Calculated properties

## NaMoV5O15 (Cm)
PBE+U results
enthalpy of formation: -2.29 eV atom⁻¹

## orthorhombic TaNi3 (Pmmn)
PBEsol results
enthalpy of formation: -0.38 eV atom⁻¹

## trigonal AuAgBrI (P3m1)
PBE+D3(BJ) results
enthalpy of formation: -0.19 eV atom⁻¹

## monoclinic PtIrGeSi (Pm)
SevenNet-l3i5 (machine-learned potential) results
enthalpy of formation: -0.56 eV atom⁻¹

## tetragonal La2TiBiO6 (P4/mmm)
revPBE results
remark: doubtful: it includes the strain energy of another functional's geometry
enthalpy of formation: -2.19 eV atom⁻¹

## tetragonal LuPb2AsO6 (P4/mmm)
revTPSS results
remark: doubtful: it includes the strain energy of another functional's geometry
enthalpy of formation: -1.64 eV atom⁻¹

## monoclinic ZrSiN2O (Cc)
r2SCAN results
enthalpy of formation: -1.99 eV atom⁻¹

## tetragonal CoPd2Si6 (I4/mmm)
PBEsol results
enthalpy of formation: -0.40 eV atom⁻¹

## rhombohedral Fe5NiO8 (R-3m)
PBEsol results
remark: not the ground state
enthalpy of formation: -1.21 eV atom⁻¹

## orthorhombic Ta5MoC3N3 (Imm2)
AM05 results
remark: doubtful: it includes the strain energy of another functional's geometry
enthalpy of formation: -0.70 eV atom⁻¹

## tetragonal CsKAgSbCl6 (P42/mmc)
PET-OMat-S (machine-learned potential) results
enthalpy of formation: -1.40 eV atom⁻¹

## rhombohedral Cd3Zn4S4Se3 (R3m)
SevenNet-l3i5+D3(BJ) (machine-learned potential) results
enthalpy of formation: -0.69 eV atom⁻¹

## cubic Mg3ZnSe4 (P-43m)
PET-OMat-S (machine-learned potential) results
enthalpy of formation: -1.11 eV atom⁻¹

## ZrHf2TiO8 (C222)
TPSS results
remark: doubtful: it includes the strain energy of another functional's geometry
enthalpy of formation: -3.42 eV atom⁻¹

## tetragonal Mn2CuAgIn8 (P422)
PBE results
enthalpy of formation: 0.05 eV atom⁻¹

## orthorhombic AgAs2 (Pnnm)
PBEsol results
remark: doubtful: it includes the strain energy of another functional's geometry
enthalpy of formation: 0.20 eV atom⁻¹

## orthorhombic SnSi3C4 (Pmm2)
rev-vdW-DF2 results
enthalpy of formation: 0.71 eV atom⁻¹

## orthorhombic Al2PAs (Ima2)
r2SCAN results
enthalpy of formation: -0.68 eV atom⁻¹

## TaAl (P-6m2)
optB86b-vdW results
enthalpy of formation: -0.18 eV atom⁻¹
observed: TaAl (phase not stated): formation enthalpy = -19.2 kcal/mol (298 K)

## Ag5NS4Cl2 (Amm2)
PBEsol results
enthalpy of formation: 0.02 eV atom⁻¹

## In4NPAs2 (R3m)
r²SCAN+D4 results
remark: doubtful: it includes the strain energy of another functional's geometry
enthalpy of formation: -0.14 eV atom⁻¹

## trigonal NbSiC2 (P3m1)
PET-OMAD-S (machine-learned potential) results
enthalpy of formation: 0.04 eV atom⁻¹

## hexagonal gallium phosphide (P63/mmc)
r2SCAN results
remark: doubtful: it includes the strain energy of another functional's geometry
enthalpy of formation: 0.00 eV atom⁻¹
observed: GaP (sphalerite, F-43m): formation enthalpy = -24.4 kcal/mol (298 K, dissociation pressure)

## Sc3Al2InN6 (P1), P1 order
LAK results
remark: doubtful: it includes the strain energy of another functional's geometry
enthalpy of formation: -1.36 eV atom⁻¹